DFT results

According to r2SCAN, the point defect Zn_Na (site 2 of 2) in rhombohedral BiBr6KNa2 (R3, #146) (1 out of 6) has a substitution energy of 3.54 eV.
At the PET-OMat-S (machine-learned potential) level, monoclinic GeSbTe3 (C2/m, #12) shows a formation energy per atom of -0.08 eV per atom.